Computed values

[r2SCAN with semicore states] amorphous InGaZnO_x (In/Ga/Zn molar ratio 1/4/1), O atom (bonded to 2 Ga and 1 Zn at 1.80 to 2.19 Å), defect-free, quenched sample 4 (remark: such values missed their lab check; a learned potential made the glass): oxygen-17 quadrupolar coupling C_Q = 6.37 MHz
[HSE06 on r2SCAN geometries] amorphous oxide of Ga and Zn in the atomic ratio 2:1, O atom (bonded to 2 Ga and 2 Zn; 2.76 Å from the defect) at interstitial H (charge -1; as a hydroxyl; nearest metals Ga at 2.4 Å, Zn at 2.7 Å, Ga at 2.8 Å, Ga at 3.0 Å and Ga at 3.0 Å) (remark: such values missed their lab check; a learned potential made the glass; metals trap two of the electrons): oxygen-17 quadrupolar coupling C_Q = -3.30 MHz
[LAK on r2SCAN geometries] amorphous oxide of In and Ga in the atomic ratio 1:5, O atom (bonded to 1 In and 2 Ga at 1.84 to 2.16 Å), defect-free, quenched sample 5 (remark: such values missed their lab check; a learned potential made the glass): oxygen-17 quadrupolar coupling C_Q = 5.95 MHz
[DFT (r2SCAN)] amorphous oxide of Ga and Zn in the atomic ratio 5:1, O atom (bonded to 2 Ga and 1 Zn; 3.21 Å from the defect) at an O vacancy with one H 2.1 Å away (charge -1; as H on metal; the missing O was bonded to 3 Ga; the metals nearest to the vacant site are Ga at 1.5 Å, Ga at 1.6 Å, Ga at 2.1 Å, Ga at 3.2 Å and Zn at 3.3 Å) (remark: such values missed their lab check; a learned potential made the glass; metals trap two of the electrons): oxygen-17 quadrupolar coupling C_Q = -5.08 MHz, quadrupolar asymmetry parameter ηQ = 0.80